According to DFT (r2SCAN), a Zn atom (bonded to 4 O; to 5 O without the defect; 3.70 Å from the defect) at an O vacancy (charge 0; the missing O was bonded to 1 Ga and 3 Zn; nearest metals Zn at 1.4 Å, Zn at 1.8 Å, Zn at 1.8 Å, Ga at 3.2 Å and Zn at 3.2 Å) in amorphous oxide of Ga and Zn in the atomic ratio 1:2 (remark: not checked against measurements; a learned potential made the glass; includes a lasting rearrangement of the glass; with the core hole its sign may differ) has an initial-state Zn 1s binding-energy shift (relative to its element's mean in the defect-free film) of 0.26 eV and an initial-state Zn 1s binding-energy shift (relative to the same atom without the defect) of 0.18 eV.

At the DFT (r2SCAN) level, a Zn atom (bonded to 4 O; 2.33 Å from the defect) at interstitial H (charge +1; as a hydroxyl; nearest metals Zn at 2.3 Å, Zn at 2.4 Å, Ga at 2.5 Å, Zn at 2.6 Å and Ga at 2.7 Å) in amorphous In-Ga-Zn oxide (In:Ga:Zn = 1:3:6) (remark: not checked against measurements; a learned potential made the glass; without the cell's charged background, about 0.2 eV higher per unit of positive charge; with the core hole its sign may differ) shows an initial-state Zn 1s binding-energy shift (relative to its element's mean in the defect-free film) of 0.26 eV and an initial-state Zn 1s binding-energy shift (relative to the same atom without the defect) of 0.16 eV.

According to DFT (r2SCAN), a Zn atom (neighbours O at 1.96, 1.96 and 2.00 Å; H at 1.71 Å; nearest metal Zn at 3.05 Å; 1.71 Å from the defect) at an O vacancy holding two H (charge 0; as two H on metals; the missing O was bonded to 2 In and 2 Zn; nearest metals Zn at 2.1 Å, In at 2.3 Å, In at 2.5 Å, In at 3.0 Å and Zn at 3.3 Å) in amorphous In-Zn oxide (In:Zn = 2:1) (remark: not checked against measurements; a learned potential made the glass; includes a lasting rearrangement of the glass; with the core hole its sign may differ) has an initial-state Zn 1s binding-energy shift (relative to its element's mean in the defect-free film) of 0.53 eV and an initial-state Zn 1s binding-energy shift (relative to the same atom without the defect) of 0.53 eV.

At the DFT (r2SCAN) level, a Zn atom (bonded to 3 O; 3.89 Å from the defect) at an O vacancy (charge 0; the missing O was bonded to 2 In and 1 Zn; nearest metals Zn at 1.6 Å, In at 1.7 Å, In at 1.8 Å, In at 3.3 Å and Zn at 3.6 Å) in amorphous oxide of In and Zn in the atomic ratio 1:2 (remark: not checked against measurements; a learned potential made the glass; with the core hole its sign may differ) shows an initial-state Zn 1s binding-energy shift (relative to its element's mean in the defect-free film) of 0.65 eV and an initial-state Zn 1s binding-energy shift (relative to the same atom without the defect) of -0.04 eV.